When Ta<sub>3</sub>InC<sub>2</sub>S<sub>2</sub> in #166 is calculated with r²SCAN, with faces that a learned potential relaxed and DFT didn't, the E<sub>form</sub> of a 5 nm particle from MLFF-relaxed slabs not re-relaxed in DFT is -0.670 eV atom⁻¹.